Simulation summary

When rhombohedral Sb₂Se₂S (R3̄m) is calculated with HSE06+D3, the V/N is 24.5 Å3/atom.